First-principles data

| compound | case | theory | remark | harmonic isotopic shift on replacing both ¹⁴N atoms of the defect with ¹⁵N [1/cm] |
|---|---|---|---|---|
| wurtzite gallium mononitride | N_i-N_i complex, charge +1, C1 symmetry, local vibrational mode: the 6th highest of 7, in a phonon gap | DFT (r2SCAN) | its lab check passed, but had no case like this | -4.8 |